DFT results

orthorhombic GeS, under +5.4% shear between [010] and [001] by HLE16 (remark: doubtful) => extinction coefficient at 589 nm 0.021
Tl4SSe in C2/m, -2.4% biaxial strain in the (010) plane by r2SCAN+rVV10 => lattice constant a 13.33 Å, lattice constant b 4.400 Å, lattice constant c 7.293 Å, density 8.609 g/cm³, mean distance to the nearest neighbour 2.909 Å, shortest distance from S to its first shell of neighbours 2.856 Å
AuGeSb in F4̄3m, +3% uniaxial deformation along [110], cell otherwise fixed by MACE-MPA-0 (machine-learned potential) => energy relative to the unstrained cell 5.302 meV/atom, uniaxial stress, positive in tension 2.236 GPa
Nb₁₀Mo in C2/m, pressure: 2 GPa by r2SCAN+SOC => density of states within about 0.4 eV of the Fermi level 1.242 states/eV per atom
Cu₃As in Pm3̄n by HISS (remark: doubtful) => density of states within about 0.2 eV of the Fermi level 0.058 states/eV per atom
YScCu2O2Se2 in P4mm by DFT-r2SCAN (remark: doubtful) => hole mass (harmonic mean over directions) 0.638 m_e
WNb2Ge2Si4 in C2/m, +1% uniaxial strain along [001] by MACE-MPA-0 (machine-learned potential) => energy relative to the unstrained cell 1.755 meV/atom, uniaxial stress, positive in tension 3.800 GPa
PbS₂ in I4/mcm by DFT-PBEsol => volume 22.9 Å³/atom